Computed values

compound & space group & system & method & remark & result \\
\hline
C & Fd-3m & Ag on C's site, charge +1, spin 1, about C3v symmetry, nucleus: C with 4 C at 1.52 to 1.55 Å, 2.27 Å from the atom with the most spin, mean of 6 alike & r2SCAN on HSE06 geometries & in a test radical the isotropic part was over 25% off the all-electron value & A$_{iso}$(¹³C) 18.2 MHz; dipolar part of the ¹³C hyperfine interaction, (A∥ − A$_{iso}$)/2 2.46 MHz \\
4H-SiC & P63mc & Tc on Si's site, 4H polytype, charge +1, spin 1, on the quasi-cubic site of Si, about C3v symmetry, nucleus: C with 3 Si at 1.90 Å and 1 Tc at 1.99 Å, 1.99 Å from the atom with the most spin & PBEsol on HSE06 geometries & - & A$_{iso}$(¹³C) -9.54 MHz; dipolar part of the ¹³C hyperfine interaction, (A∥ − A$_{iso}$)/2 -1.01 MHz; Voronoi spin population of the atom 0.061 electrons \\